Relaxed structures from a DFT study of C on P's site next to P on In's site in InP (F-43m)

They can include metastable forms, forms that only their symmetry keeps from distorting, and reference structures, such as a clean host or a free molecule. Many lattices were held, and may come from another functional. Learned potentials proposed many of the starting structures, and made any amorphous part.

A supercell with the defect (1 C, 31 In and 32 P atoms, charge -1), relaxed in r2SCAN:
64
Lattice="0 0 11.8134 0 11.8135 0 -11.8135 0 0" pbc="T T T"
In -5.883 0.002 0.025
In -2.945 2.945 0.012
In -8.88 2.952 0.012
In -0.002 5.881 0.026
In -2.951 8.879 0.012
P -10.371 1.477 1.514
P -4.369 1.459 1.538
P -7.378 4.423 1.484
P -1.459 4.368 1.539
P -10.339 7.388 1.478
P -4.422 7.379 1.484
P -7.388 10.338 1.478
P -1.476 10.371 1.514
In -5.895 2.946 2.961
In -8.879 5.895 2.955
In -2.945 5.896 2.962
In -11.785 8.894 2.974
In -5.894 8.88 2.955
In -8.893 11.786 2.973
In -2.8 0.111 3.107
In -0.111 2.8 3.106
P -7.397 1.478 4.429
P -10.371 4.393 4.43
P -4.368 4.369 4.448
P -7.38 7.38 4.433
P -1.477 7.397 4.43
P -4.392 10.371 4.431
C -1.428 1.43 4.477
P -10.456 10.458 4.462
P -0.432 0.429 5.478
In -2.8 2.8 5.795
In -8.927 8.927 5.849
In -5.911 0.006 5.901
In -8.893 2.933 5.934
In -5.882 5.881 5.905
In -0.005 5.911 5.901
In -2.934 8.891 5.937
P -10.457 1.445 7.261
P -4.392 1.476 7.349
P -1.476 4.393 7.349
P -1.447 10.454 7.266
P -7.389 4.429 7.381
P -10.35 7.41 7.37
P -4.43 7.386 7.382
P -7.41 10.351 7.369
In -8.928 0.057 8.792
In -11.786 2.932 8.827
In -5.895 2.952 8.841
In -8.875 5.924 8.846
In -2.951 5.894 8.841
In -5.924 8.875 8.845
In -0.057 8.926 8.793
In -2.934 11.784 8.829
P -7.381 1.474 10.339
P -1.477 1.477 10.324
P -10.339 4.429 10.332
P -4.423 4.423 10.342
P -7.388 7.388 10.332
P -1.473 7.38 10.34
P -4.43 10.338 10.334
P -10.35 10.35 10.309
In -0.004 0.005 11.809
In -5.91 5.911 11.809
In -8.875 8.875 11.797

A supercell with the defect (1 C, 31 In and 32 P atoms, charge -1), relaxed in HSE06:
64
Lattice="0 0 11.8134 0 11.8135 0 -11.8135 0 0" pbc="T T T"
In -5.882 0.004 0.025
In -2.944 2.944 0.013
In -8.879 2.951 0.013
In -0.003 5.881 0.026
In -2.952 8.879 0.014
P -10.371 1.476 1.513
P -4.366 1.458 1.54
P -7.378 4.422 1.484
P -1.458 4.366 1.541
P -10.339 7.388 1.476
P -4.423 7.377 1.485
P -7.387 10.339 1.476
P -1.476 10.372 1.513
In -5.893 2.944 2.963
In -8.879 5.894 2.954
In -2.944 5.894 2.963
In -11.784 8.894 2.972
In -5.895 8.879 2.955
In -8.892 11.784 2.972
In -2.797 0.109 3.11
In -0.108 2.798 3.109
P -7.398 1.478 4.429
P -10.371 4.395 4.431
P -4.366 4.366 4.449
P -7.382 7.381 4.432
P -1.478 7.398 4.429
P -4.393 10.37 4.431
C -1.424 1.427 4.481
P -10.458 10.46 4.458
P -0.429 0.428 5.479
In -2.797 2.797 5.799
In -8.928 8.928 5.849
In -5.91 0.007 5.9
In -8.892 2.935 5.936
In -5.882 5.88 5.903
In -0.007 5.912 5.9
In -2.936 8.891 5.938
P -10.459 1.449 7.259
P -1.476 4.394 7.35
P -1.451 10.456 7.264
P -4.393 1.475 7.35
P -7.387 4.43 7.382
P -10.352 7.412 7.368
P -4.432 7.384 7.382
P -7.41 10.352 7.367
In -8.928 0.058 8.79
In -11.784 2.934 8.827
In -5.893 2.952 8.841
In -8.876 5.925 8.844
In -2.952 5.894 8.842
In -5.925 8.875 8.844
In -0.059 8.928 8.793
In -2.936 11.782 8.83
P -7.382 1.474 10.338
P -1.478 1.478 10.322
P -10.339 4.43 10.333
P -4.422 4.422 10.343
P -7.389 7.388 10.331
P -1.474 7.382 10.34
P -4.432 10.337 10.335
P -10.352 10.353 10.308
In -0.006 0.007 11.808
In -5.911 5.911 11.809
In -8.876 8.876 11.795

A supercell with the defect (1 C, 31 In and 32 P atoms, charge -1), relaxed in PBEsol:
64
Lattice="0 0 11.8134 0 11.8135 0 -11.8135 0 0" pbc="T T T"
In -5.877 0.002 0.03
In -2.944 2.944 0.022
In -8.879 2.955 0.009
In -0.002 5.877 0.031
In -2.955 8.878 0.01
P -10.374 1.483 1.51
P -7.376 4.421 1.485
P -10.34 7.395 1.477
P -4.421 7.375 1.487
P -7.394 10.339 1.476
P -1.482 10.375 1.51
P -4.354 1.449 1.553
P -1.45 4.354 1.553
In -5.884 2.945 2.962
In -8.879 5.897 2.951
In -2.944 5.884 2.963
In -11.797 8.894 2.965
In -5.897 8.879 2.952
In -8.892 11.796 2.963
In -2.767 0.114 3.138
In -0.114 2.769 3.137
P -7.397 1.48 4.427
P -10.375 4.397 4.424
P -7.386 7.385 4.434
P -1.48 7.399 4.429
P -4.396 10.375 4.424
C -1.379 1.383 4.523
P -4.354 4.354 4.458
P -10.489 10.491 4.454
P -0.358 0.359 5.548
In -2.767 2.768 5.792
In -8.938 8.939 5.844
In -5.91 0.008 5.898
In -8.892 2.944 5.923
In -5.878 5.877 5.905
In -0.008 5.911 5.899
In -2.945 8.892 5.927
P -10.488 1.453 7.229
P -1.454 10.485 7.235
P -4.396 1.482 7.345
P -1.482 4.397 7.345
P -7.394 4.431 7.381
P -10.358 7.419 7.363
P -4.432 7.392 7.383
P -7.418 10.357 7.363
In -8.938 0.063 8.782
In -11.797 2.942 8.826
In -5.897 2.955 8.841
In -8.879 5.931 8.841
In -2.954 5.897 8.842
In -5.931 8.878 8.842
In -0.064 8.937 8.784
In -2.945 11.793 8.828
P -7.385 1.473 10.335
P -1.479 1.478 10.321
P -10.34 4.43 10.325
P -4.42 4.42 10.344
P -7.391 7.39 10.33
P -1.473 7.384 10.336
P -4.432 10.337 10.329
P -10.357 10.357 10.301
In -0.007 0.008 11.809
In -5.911 5.912 11.808
In -8.879 8.879 11.79

A supercell with the defect (1 C, 31 In and 32 P atoms, charge -1), relaxed in RPBE:
64
Lattice="0 0 11.8134 0 11.8135 0 -11.8135 0 0" pbc="T T T"
In -5.879 0.004 0.029
In -2.944 2.943 0.019
In -8.878 2.954 0.01
In -0.004 5.878 0.029
In -2.954 8.879 0.011
P -4.356 1.448 1.55
P -10.372 1.483 1.51
P -7.376 4.421 1.486
P -10.34 7.394 1.478
P -4.421 7.375 1.486
P -7.394 10.338 1.477
P -1.482 10.373 1.511
P -1.45 4.356 1.55
In -5.886 2.944 2.962
In -8.878 5.897 2.954
In -2.943 5.888 2.963
In -11.79 8.898 2.971
In -5.896 8.878 2.953
In -8.896 11.791 2.969
In -2.774 0.112 3.132
In -0.111 2.777 3.129
P -7.398 1.479 4.427
P -10.373 4.396 4.424
P -7.386 7.386 4.436
P -1.479 7.401 4.429
P -4.395 10.373 4.424
C -1.386 1.391 4.516
P -4.356 4.357 4.457
P -10.492 10.496 4.472
P -0.369 0.369 5.538
In -2.775 2.775 5.794
In -8.94 8.94 5.842
In -5.91 0.007 5.899
In -8.896 2.938 5.929
In -5.878 5.878 5.903
In -0.008 5.911 5.899
In -2.939 8.896 5.932
P -10.492 1.434 7.225
P -1.437 10.489 7.231
P -4.395 1.481 7.347
P -1.482 4.396 7.347
P -7.394 4.429 7.381
P -10.357 7.419 7.364
P -4.43 7.392 7.383
P -7.418 10.356 7.364
In -8.939 0.065 8.781
In -11.79 2.936 8.822
In -5.896 2.953 8.84
In -8.88 5.931 8.841
In -2.954 5.895 8.843
In -5.931 8.879 8.842
In -0.067 8.937 8.784
In -2.938 11.788 8.825
P -7.386 1.472 10.335
P -1.478 1.478 10.32
P -10.339 4.429 10.325
P -4.422 4.42 10.345
P -7.391 7.389 10.331
P -1.472 7.384 10.337
P -4.431 10.338 10.328
P -10.356 10.355 10.302
In -0.007 0.008 11.809
In -5.912 5.911 11.809
In -8.88 8.879 11.79
